Crystal & Space group & System & Functional & Remark & Result & experimental value \\
\hline
LiSCN & Pmmn & - & r2SCAN+rVV10 & without LO-TO splitting & highest-frequency Γ mode without LO–TO splitting 2107 cm⁻¹ & - \\
Ti4O7 & C2/m & - & r2SCAN+rVV10 & - & lowest plasma energy ħω_p over all polarisations 0.82 eV; fraction of incident solar radiation absorbed by a flat surface 66 %; plasmonic FOM (−Re ε/Im ε) at 633 nm 0.00; reflectance at 633 nm 32 %; absolute reflectance anisotropy between polarizations at 633 nm 27 points; luminous transmittance in daylight (10 nm film) 77 % & - \\
defect chalcopyrite Ga$_2$ZnSe$_4$ & - & gap: HSE06, wavelength: 2000, thickness: 500 & r2SCAN+rVV10 & - & theoretical Kane energy at the minimum direct band gap 7.82 eV & - \\
Ca4PdAs2 & Cmmm & - & r2SCAN+rVV10 & - & magnetic moment 0.0 μB per atom & - \\
Ge$_2$SiSe$_4$ & Pc & - & r2SCAN meta-GGA & - & vertical energy spacing from the valence band edge to the next band below 0.96 eV; minimum CB to CB+1 separation ΔE$_{min}$ around the CBM 0.01 eV; minimum energy spacing between the highest and second-highest valence bands near the band edge 0.64 eV; magnitude of the exchange splitting of the conduction band edge 0.00 eV; magnitude of the exchange splitting of the valence band edge 0.00 eV; mean effective mass m* of the heavier charge carrier 0.86 mₑ & - \\
half-Heusler CdLiSb & - & - & r2SCAN+rVV10 & - & atomic volume 24 Å³/atom & - \\
GaNaSi$_2$ & I$\bar{4}$2d & - & DFT (PBE) & - & theoretical density 3.08 g/cm³; formation energy ΔE$_{cp}$ relative to the most competing phases 39 meV per atom; cohesive energy 3.23 eV/atom & - \\
Hg$_6$K$_2$S$_7$ & P$\bar{4}$2$_1$m & - & r2SCAN meta-GGA & - & E$_f$ -0.5 eV/atom & - \\
PtSbS & Pca2$_1$ & - & r2SCAN meta-GGA & - & atomic volume 21 Å³/atom & - \\
ScInF6 & R-3 & - & r2SCAN meta-GGA & - & static relative permittivity 6 & - \\
wurtzite BeO & - & carriers: holes & a thermal average over PBEsol's bands (fitted to HSE06's, with spin-orbit coupling) & - & hole transport effective mass m*$_σ$ from HSE06 bands 1.758 mₑ & - \\
4H-PbI$_2$ & P6$_3$mc & - & r2SCAN, of the electrons alone & - & birefringence 0.309; RI 2.366 & PbI2 (P-3m1): refractive index = 2.7 \\